compound; system; method; remark; Pt 4f7/2 BE (vs. E_F, one-point calibration to experiment) [eV]; Pt 4f7/2 relative binding energy (substrate line set to zero) [eV]
Pt(111) (clean surface); "surface Pt atom (bonded to 9 Pt, and to C of the adsorbate; 0.2 Å above the adsorbate-free surface's top heavy atom) beside the adsorbed product of the step InMe3 → InMe2* + Me*, θ = 0.94 nm⁻²"; RPBE ΔSCF on r²SCAN+rVV10 geometries; "its lab check passed, but had no case like this; the program warned about the relaxation's electronic state; the product may have lower forms"; 71.45; 0.39